Computed values

crystal & system & functional & remark & distance from O to the nearest host atom [Å] & coordination number of O \\
\hline
one oxygen atom introduced into the amorphous Ru$_{50}$Ti$_{50}$ structure & arithmetic mean over the sampled cells, lowest-energy position & r2SCAN meta-GGA & a learned potential made the glass & 1.95 & 4.3 \\